Calculated properties

* a free-standing (-111) film of 6 cation layers cut from monoclinic (P21/c) ZrO2, bare, doped with 2 Y for Zr and 1 O vacancy per 44 Å² cell, dopants in the outermost cation layer: PBEsol on r2SCAN+rVV10 geometries (remark: not checked against measurements) dissolution energy of bixbyite Y2O3 with displaced host cations forming monoclinic ZrO2 -0.288 eV per Y, ΔE_vac(doped) − ΔE_vac(undoped) with ΔE_vac taken as dopant-side face minus far face -1.01 eV
* a free-standing (10-10) film of 8 cation layers cut from α (corundum, R-3c) Al2O3, indexed on a 4.8 × 4.8 × 13.0 Å cell, 2×1 cell, bare, doped with 1 Y for Al per 123 Å² cell, dopants in the outermost cation layer: PBEsol on r2SCAN+rVV10 geometries (remark: not checked against measurements) solution energy (taking up bixbyite Y2O3 and giving off corundum) -0.375 eV per Y, ΔE_vac(doped) − ΔE_vac(undoped) with ΔE_vac taken as dopant-side face minus far face -0.44 eV
* free-standing (101) slab of tetragonal (P42/nmc) HfO2 with 6 cation layers, indexed on a 3.6 × 3.6 × 5.2 Å cell, 1×2 cell, bare, doped with 2 Y for Hf and 1 O vacancy per 89 Å² cell, dopants in the middle layers: one-shot HSE06 on r2SCAN+rVV10 orbitals and geometries (remark: not checked against measurements; the doped film is only metastable) dissolution energy of bixbyite Y2O3 with displaced host cations forming monoclinic HfO2 -0.315 eV per Y